First-principles data

[rev-vdW-DF2] solid Cr2(C11H19N2)4 (C11H19N2 has SMILES CC(C)(C)c1cc(C(C)(C)C)[n-]n1), molecular solid crystallizing in P2/c, primitive cell containing 4 formula units (remark: the crystal's bond lengths may be wrong, to judge by measurements): average length of the Cr–N bonds = 2.003 angstrom, mean d(Cr···Cr), bridged = 2.433 angstrom, shortest H···H contact between neighboring molecules = 2.25 angstrom, shortest non-bonded C...H distance between molecules = 2.93 angstrom, shortest C···C contact between neighboring molecules = 3.59 angstrom